Formula, Space group, Case, Method, Remark, Result, experimental value
Rb₃HSe₂O₈ (trirubidium hydrogen diselenate), #15, valence-band holes, r2SCAN with spin–orbit coupling, "The holes are so heavy that they may hop rather than move in bands, which the calculation assumes", Seebeck coefficient S at room temperature and doping concentration 1e+21 cm⁻³ 152 μV K⁻¹, -
LaCuOTe, P4/nmm, on the r2SCAN structure, "G0W0 and the Wannier-Mott model, for the lowest exciton, which may be dark or indirect", with the binding by the Wannier–Mott model, theoretical optical gap E_opt 2.36 eV, "band gap = 2.31 eV (P4/nmm, 298 K, bulk)"
TiRuRhIr, #47, -, r2SCAN, -, magnitude of e²qQ/h at the Ru site 5.97 MHz; highest-frequency Ru NQR line 1.72 MHz; principal EFG component V_zz at the Ir site -6.42 ×10²¹ V/m²; η of the EFG at Ir 0.86, -
Ba₃Al₃P₅, #167, -, r2SCAN+rVV10 and r2SCAN, -, polaron mass for holes 1.8 m₀, -
SrAgAu₂Ga₂, #164, -, r2SCAN, -, principal EFG component V_zz at the Au site 9.91 ×10²¹ V/m²; η of the EFG at Au 0.00; magnitude of e²qQ/h at the Au site 131 MHz; highest-frequency Au NQR line 65.5 MHz, -
ordered Hg₀.₂₅Cd₀.₇₅S, #31, -, r2SCAN+rVV10, -, square root of the a-axis mean-square displacement of Hg at 298 K 0.169 Å; rms displacement of Hg along the b axis at 298 K 0.170 Å; rms displacement of Hg along c at 298 K 0.172 Å; square root of the a-axis mean-square displacement of Cd at 298 K 0.140 Å; rms displacement of Cd along the b axis at 298 K 0.141 Å; rms displacement of Cd along c at 298 K 0.145 Å, -
CsGaS₂-mC16, -, electrons in the conduction band, HSE06 with spin–orbit coupling, -, Seebeck coefficient S at T = 600 K and doping concentration 1e+20 cm⁻³ -274 μV K⁻¹, -
a-In₀.₁Ge₀.₂₁Sb₀.₂₉Se₀.₄, -, -, r2SCAN with HSE06's shift, "a learned potential made the glass; this method failed a lab check: Tauc gap, between like materials", theoretical Tauc-plot optical bandgap 0.545 eV, -
Ge₀.₅Ir₀.₅O₂, #136, statistically disordered mixed crystal, r2SCAN, -, mixing enthalpy 43.2 meV atom⁻¹; enthalpic interaction parameter 0.519 eV per shared site; total spin moment per atom 0.06 Bohr magnetons per atom; relative volume of mixing ΔV_mix/V_Vegard 0.8 %, -
orthorhombic FeSe₂ (101)/orthorhombic YCuS₂ (100) heterostructure, -, -, r2SCAN+rVV10 with HSE06 band edges, -, barrier height for holes going from FeSe₂ to YCuS₂ 0.36 eV; barrier height for electrons going from YCuS₂ to FeSe₂ -0.73 eV, -
V₁₂MnGe₃, #47, -, r2SCAN with spin–orbit coupling, -, m_L(Mn) with spins along the a direction 0.004 Bohr magnetons; orbital moment μ_L of Mn for b-axis magnetisation 0.005 Bohr magnetons, -
RuIrSb₆, #12, -, r2SCAN+rVV10, -, magnitude of e²qQ/h at the Ir site 130 MHz; highest-frequency Ir NQR line 65.3 MHz, -
Zr₄PtSi, #124, -, r2SCAN, -, formation energy relative to the convex hull 31 meV atom⁻¹; E_coh per atom 6.31 eV atom⁻¹; total density of states (TDOS) at E_F 0.64 per eV per atom; γ_band 9.06 mJ/(mol K²), -
CrON, #12, -, HSE06, -, theoretical min. direct gap 1.35 eV, -
Ca2RuOsO6, P21/m, -, r2SCAN, -, η of the EFG at Ru 0.37; principal EFG component V_zz at the Os site 8.53 ×10²¹ V/m²; η of the EFG at Os 0.63, -
monoclinic hafnia, -, "Sn_Hf center, at the chemical potential limit most favorable to the defect", r2SCAN with HSE06 band edges, further charges may be stable, defect formation energy at mid-gap 0.54 eV, -